DFT results

low-density amorphous InGaZnO4 (4.75 g/cm³), Ga atom (with a share of the trapped electrons; neighbours O at 1.84, 1.88 and 1.88 Å; nearest metal In at 2.64 Å; 4.38 Å from the defect) at an O vacancy holding one H (charge -1; as H on metal; the missing O was bonded to 1 In, 1 Ga and 2 Zn; nearest metals Zn at 1.7 Å, Ga at 2.0 Å, Zn at 2.3 Å, In at 2.5 Å and Zn at 3.2 Å) / DFT-r2SCAN (remark: not checked against measurements; a learned potential made the glass; it may ionize in a larger cell; metals trap two of the electrons, and in HSE06 such forms are almost never as stable as charge +1; without the cell's charged background, about 0.2 eV higher per unit of positive charge; with the core hole its sign may differ) / initial-state Ga 1s core-level binding energy shift relative to the Ga average in the defect-free film: -0.18 eV / defect-induced initial-state shift in the Ga 1s binding energy of the same atom: 0.10 eV
amorphous Ga2O3, Ga atom (bonded to 5 O; 3.48 Å from the defect) at interstitial H (charge -1; as H on metal; nearest metals Ga at 1.6 Å, Ga at 2.4 Å, Ga at 2.6 Å, Ga at 2.9 Å and Ga at 2.9 Å) / DFT-r2SCAN (remark: not checked against measurements; a learned potential made the glass; the structure isn't a minimum in HSE06; usually not the lowest form at this charge; without the cell's charged background, about 0.2 eV higher per unit of positive charge; with the core hole its sign may differ) / initial-state Ga 1s core-level binding energy shift relative to the Ga average in the defect-free film: -0.31 eV / defect-induced initial-state shift in the Ga 1s binding energy of the same atom: -0.07 eV
amorphous In-Ga-Zn oxide (In:Ga:Zn = 1:4:1), Ga atom (bonded to 4 O; 3.71 Å from the defect) at an O vacancy holding two H (charge 0; as two H on metals; the missing O was bonded to 1 In and 2 Ga; nearest metals Ga at 2.1 Å, Ga at 2.4 Å, In at 2.5 Å, Ga at 2.9 Å and Ga at 3.3 Å) / DFT-r2SCAN (remark: not checked against measurements; a learned potential made the glass; with the core hole its sign may differ) / initial-state Ga 1s core-level binding energy shift relative to the Ga average in the defect-free film: 0.14 eV / defect-induced initial-state shift in the Ga 1s binding energy of the same atom: -0.10 eV